At the DFT-PBEsol level, Mg2Y3Lu (space group P4/mmm) shows a second-order elastic constant C33 of 46.00 GPa, a second-order elastic constant C44 of 38.57 GPa, a polycrystalline Poisson's ratio ν (Hill average) of 0.286, an isotropic aggregate VP of 3.795 km/s, an isotropic aggregate VS of 2.078 km/s and an elastic Debye temperature θD of 228.5 K. At the DFT-PBEsol level, NbW3 (space group P42/mmc) shows a second-order elastic constant C33 of 508.4 GPa, a second-order elastic constant C44 of 70.21 GPa, a polycrystalline Poisson's ratio ν (Hill average) of 0.334, an isotropic aggregate VP of 5.076 km/s, an isotropic aggregate VS of 2.534 km/s and an elastic Debye temperature θD of 333.6 K. According to DFT-PBEsol, Hf4AlPb (space group I422) has a second-order elastic constant C33 of 232.5 GPa, a second-order elastic constant C44 of 85.68 GPa, a polycrystalline Poisson's ratio ν (Hill average) of 0.265, an isotropic aggregate VP of 4.076 km/s, an isotropic aggregate VS of 2.306 km/s and an elastic Debye temperature θD of 276.4 K. At the HSE12 level, SrMgPtGe2 (space group I-4m2) shows a second-order elastic constant C33 of 164.0 GPa, a second-order elastic constant C44 of 58.96 GPa, a polycrystalline Poisson's ratio ν (Hill average) of 0.242, an isotropic aggregate VP of 4.471 km/s, an isotropic aggregate VS of 2.609 km/s and an elastic Debye temperature θD of 315.5 K. According to DFT-HSE06, NaHgSbTe4 (space group I-4) has a second-order elastic constant C33 of 14.42 GPa, a second-order elastic constant C44 of 4.26 GPa, a polycrystalline Poisson's ratio ν (Hill average) of 0.358, an isotropic aggregate VP of 1.813 km/s, an isotropic aggregate VS of 0.853 km/s and an elastic Debye temperature θD of 82.79 K. According to DFT-r2SCAN, Hf4SnPbAs6 (space group I-42m) has a second-order elastic constant C33 of 197.1 GPa, a second-order elastic constant C44 of 24.05 GPa, a polycrystalline Poisson's ratio ν (Hill average) of 0.322, an isotropic aggregate VP of 4.069 km/s, an isotropic aggregate VS of 2.085 km/s and an elastic Debye temperature θD of 254.2 K. According to CAM-B3LYP+SOC, Na2SnTeO6 (space group R-3) has a second-order elastic constant C33 of 269.0 GPa, a second-order elastic constant C44 of 70.17 GPa, a polycrystalline Poisson's ratio ν (Hill average) of 0.280, an isotropic aggregate VP of 7.027 km/s, an isotropic aggregate VS of 3.883 km/s and an elastic Debye temperature θD of 572.1 K. According to DFT-PBEsol, MgPt6Si (space group P4/mmm) has a second-order elastic constant C33 of 337.2 GPa, a second-order elastic constant C44 of 113.0 GPa, a polycrystalline Poisson's ratio ν (Hill average) of 0.333, an isotropic aggregate VP of 4.530 km/s, an isotropic aggregate VS of 2.267 km/s and an elastic Debye temperature θD of 309.6 K. At the DFT-PBEsol level, Ba4SbSe2Br (space group I4/mmm) shows a second-order elastic constant C33 of 73.97 GPa, a second-order elastic constant C44 of 11.92 GPa, a polycrystalline Poisson's ratio ν (Hill average) of 0.260, an isotropic aggregate VP of 3.400 km/s, an isotropic aggregate VS of 1.937 km/s and an elastic Debye temperature θD of 191.7 K. According to DFT-PBEsol, ZrTi2CuGa2 (space group I4/mmm) has a second-order elastic constant C33 of 185.4 GPa, a second-order elastic constant C44 of 91.94 GPa, a polycrystalline Poisson's ratio ν (Hill average) of 0.301, an isotropic aggregate VP of 5.465 km/s, an isotropic aggregate VS of 2.916 km/s and an elastic Debye temperature θD of 388.0 K. At the DFT-PBEsol level, Na2ZrF6 (space group P-62m) shows a second-order elastic constant C33 of 153.0 GPa, a second-order elastic constant C44 of 23.39 GPa, a polycrystalline Poisson's ratio ν (Hill average) of 0.304, an isotropic aggregate VP of 4.986 km/s, an isotropic aggregate VS of 2.647 km/s and an elastic Debye temperature θD of 392.2 K. At the DFT-HSE06 level, LaMo2Si2C (space group P4/mmm) shows a second-order elastic constant C33 of 313.7 GPa, a second-order elastic constant C44 of 103.7 GPa, a polycrystalline Poisson's ratio ν (Hill average) of 0.238, an isotropic aggregate VP of 7.041 km/s, an isotropic aggregate VS of 4.130 km/s and an elastic Debye temperature θD of 539.5 K. At the DFT-PBEsol level, HfTiSi (space group P-62m) shows a second-order elastic constant C33 of 208.8 GPa, a second-order elastic constant C44 of 116.9 GPa, a polycrystalline Poisson's ratio ν (Hill average) of 0.244, an isotropic aggregate VP of 5.760 km/s, an isotropic aggregate VS of 3.352 km/s and an elastic Debye temperature θD of 432.6 K. At the DFT-PBEsol level, LiLaNI (space group R3m) shows a second-order elastic constant C33 of 64.91 GPa, a second-order elastic constant C44 of 9.84 GPa, a polycrystalline Poisson's ratio ν (Hill average) of 0.345, an isotropic aggregate VP of 3.638 km/s, an isotropic aggregate VS of 1.771 km/s and an elastic Debye temperature θD of 208.2 K. According to DFT-HSE06, Hf3ZrN4 (space group P4/mmm) has a second-order elastic constant C33 of 582.4 GPa, a second-order elastic constant C44 of 131.0 GPa, a polycrystalline Poisson's ratio ν (Hill average) of 0.259, an isotropic aggregate VP of 6.397 km/s, an isotropic aggregate VS of 3.647 km/s and an elastic Debye temperature θD of 532.6 K. At the SG4 level, ZnHgSnGeP4 (space group I-4) shows a second-order elastic constant C33 of 108.5 GPa, a second-order elastic constant C44 of 51.38 GPa, an ω_max(Γ) of the simulation cell of 376.9 cm-1, a polycrystalline Poisson's ratio ν (Hill average) of 0.280, an isotropic aggregate VP of 4.830 km/s and an isotropic aggregate VS of 2.669 km/s. At the DFT-PBEsol level, ScAl2CNO (space group R-3m) shows a second-order elastic constant C33 of 294.0 GPa, a second-order elastic constant C44 of 127.4 GPa, a polycrystalline Poisson's ratio ν (Hill average) of 0.225, an isotropic aggregate VP of 10.02 km/s, an isotropic aggregate VS of 5.970 km/s and an elastic Debye temperature θD of 882.9 K. At the DFT-PBEsol level, Rb5CuO2Te (space group P4/mmm) shows a second-order elastic constant C33 of 45.07 GPa, a second-order elastic constant C44 of 6.09 GPa, a polycrystalline Poisson's ratio ν (Hill average) of 0.314, an isotropic aggregate VP of 3.035 km/s, an isotropic aggregate VS of 1.579 km/s and an elastic Debye temperature θD of 165.9 K. According to r2SCAN+D3(BJ), TaTi3S4Se4 (space group P3m1) has a second-order elastic constant C33 of 36.32 GPa, a second-order elastic constant C44 of 6.27 GPa and a polycrystalline Poisson's ratio ν (Hill average) of 0.289. At the DFT-PBEsol level, TaWMoN3 (space group R3) shows a second-order elastic constant C33 of 780.2 GPa, a second-order elastic constant C44 of 164.0 GPa, a polycrystalline Poisson's ratio ν (Hill average) of 0.274, an isotropic aggregate VP of 6.904 km/s, an isotropic aggregate VS of 3.853 km/s and an elastic Debye temperature θD of 589.0 K. According to DFT-PBEsol, V3Mo3Al2C4 (space group P3m1) has a second-order elastic constant C33 of 363.1 GPa, a second-order elastic constant C44 of 148.2 GPa, a polycrystalline Poisson's ratio ν (Hill average) of 0.238, an isotropic aggregate VP of 7.908 km/s, an isotropic aggregate VS of 4.639 km/s and an elastic Debye temperature θD of 677.8 K. According to DFT-PBEsol, Sn2Ge3C (space group P3m1) has a second-order elastic constant C33 of 152.0 GPa, a second-order elastic constant C44 of 34.26 GPa, a polycrystalline Poisson's ratio ν (Hill average) of 0.272, a Vickers hardness (empirical model) of 5.630 GPa, an isotropic aggregate VP of 4.524 km/s and an isotropic aggregate VS of 2.533 km/s. According to DFT-HSE06, VIr5 (space group P4/mmm) has a second-order elastic constant C33 of 574.5 GPa, a second-order elastic constant C44 of 227.8 GPa, a polycrystalline Poisson's ratio ν (Hill average) of 0.269, an isotropic aggregate VP of 5.590 km/s, an isotropic aggregate VS of 3.142 km/s and an elastic Debye temperature θD of 433.9 K. At the rev-vdW-DF2 level, Ga2TeSe (space group R3m) shows a second-order elastic constant C33 of 31.01 GPa, a second-order elastic constant C44 of 9.54 GPa and a polycrystalline Poisson's ratio ν (Hill average) of 0.246. At the DFT-PBEsol level, YGaO3 (space group R32) shows a second-order elastic constant C33 of 216.3 GPa, a second-order elastic constant C44 of 59.98 GPa, a polycrystalline Poisson's ratio ν (Hill average) of 0.335, an isotropic aggregate VP of 6.722 km/s, an isotropic aggregate VS of 3.349 km/s and an elastic Debye temperature θD of 489.1 K. According to DFT-PBEsol, NbHf5C6 (space group P-3m1) has a second-order elastic constant C33 of 498.4 GPa, a second-order elastic constant C44 of 211.1 GPa, a polycrystalline Poisson's ratio ν (Hill average) of 0.197, an isotropic aggregate VP of 6.559 km/s, an isotropic aggregate VS of 4.030 km/s and an elastic Debye temperature θD of 578.3 K. At the DFT-HSE06 level, BaCuPF (space group P4/nmm) shows a second-order elastic constant C33 of 91.70 GPa, a second-order elastic constant C44 of 42.04 GPa, a polycrystalline Poisson's ratio ν (Hill average) of 0.268, an isotropic aggregate VP of 4.527 km/s, an isotropic aggregate VS of 2.548 km/s and an elastic Debye temperature θD of 313.7 K. According to DFT-PBEsol, CaMgPd2Al2 (space group P-3m1) has a second-order elastic constant C33 of 56.65 GPa, a second-order elastic constant C44 of 29.60 GPa, an orientationally averaged unscreened plasma frequency of 6.251 eV, a Drude plasma frequency for light polarized in the basal plane of 6.763 eV, a c-axis Drude plasma frequency of 5.073 eV and a directionally averaged resistivity–mean free path product of 10.44 10⁻¹⁶ Ω m². At the DFT-PBEsol level, AlRh2NiC (space group P4/mmm) shows a second-order elastic constant C33 of 374.6 GPa, a second-order elastic constant C44 of 33.29 GPa, a polycrystalline Poisson's ratio ν (Hill average) of 0.371, an isotropic aggregate VP of 6.290 km/s, an isotropic aggregate VS of 2.851 km/s and an elastic Debye temperature θD of 419.0 K. According to DFT-HSE06, YRh3Al2 (space group P6/mmm) has a second-order elastic constant C33 of 285.2 GPa, a second-order elastic constant C44 of 80.37 GPa, a polycrystalline Poisson's ratio ν (Hill average) of 0.271, an isotropic aggregate VP of 5.988 km/s, an isotropic aggregate VS of 3.354 km/s and an elastic Debye temperature θD of 435.7 K. At the DFT-PBEsol level, TiNiSi4 (space group R-3m) shows a second-order elastic constant C33 of 301.8 GPa, a second-order elastic constant C44 of 107.9 GPa, an orientationally averaged unscreened plasma frequency of 3.164 eV, a directionally averaged resistivity–mean free path product of 21.44 10⁻¹⁶ Ω m², an in-plane ρ0 × λ (⊥ c) of 25.30 10⁻¹⁶ Ω m² and a polycrystalline Poisson's ratio ν (Hill average) of 0.261. At the DFT-PBEsol level, Ti4NiGaC2 (space group P-6m2) shows a second-order elastic constant C33 of 271.5 GPa, a second-order elastic constant C44 of 85.24 GPa, a polycrystalline Poisson's ratio ν (Hill average) of 0.265, an isotropic aggregate VP of 7.158 km/s, an isotropic aggregate VS of 4.045 km/s and an elastic Debye temperature θD of 575.4 K.